DFT results

crystal, space group, theory, bulk modulus B [GPa]
Be₄Al₂O₇, R3m, DFT (r2SCAN), 221
WFe2Zn, Fm-3m, DFT (r2SCAN), 181